* Cu2SiP2 in I-42d: SOGGA11-X calculated lowest direct band-gap energy E_dir 0.408 eV
* Li3Y3Pd2PtSi3 in Cc: PET-OMAD-S (machine-learned potential) polycrystalline shear modulus in the Voigt-Reuss-Hill approximation 28.63 GPa, VRH-averaged elastic modulus E 78.47 GPa, highest zone-center phonon frequency of the computed cell 375.1 1/cm, ΔE relative to the Imm2 configuration 0.020 meV atom⁻¹, ν_VRH 0.371, longitudinal sound velocity v_l (polycrystalline) 4.597 km/s
* C18H14N2S4 in P21/c, no. 14: vdW-DF-C09 hole conductivity effective mass (directional harmonic mean) 4.687 mₑ
* ordered Ga0.75Al0.25Te0.25Se0.75 in P3m1, no. 156, +1.5% biaxial (0001) strain at constant perpendicular cell length: rev-vdW-DF2 calculated energy gap 0.17 eV
* AlCu2Ti in P63/mmc, no. 194, -1.5% isotropic strain within the (0001) plane: HSE electronic density of states near the Fermi level (within about 0.2 eV) 0.263 states/eV per atom
* Sc4AlSeS2 in P2/m: GGA-PBEsol (remark: without LO-TO splitting) top zone-centre optical mode 359 1/cm
* rhombohedral KNbO3, -1.5% isotropic strain within the (11-20) plane: HSE conduction-band effective mass 0.57 mₑ
* Ge2Pb2Si in R3m, no. 160: TASK calculated energy gap 0.00 eV
* Ta4V5 in P-3m1, no. 164, in the unit cell of Ta4Nb5: HSE12s magnetic moment 1.17 μB per atom
* Co2PdSi2 in P4/mbm, -2.4% biaxial strain in the (100) plane: MACE-MPA-0 (machine-learned potential) average volume per atom 11.4 Å³/atom
* Au3Cr2Cu in P4/mmm, no. 123, in the unit cell of Cr2Co3Cu: OFR2 magnetic moment 0.12 μB per atom
* In3Ni12Sn in P4/mmm, no. 123: r²SCAN average volume per atom 12.6 Å³/atom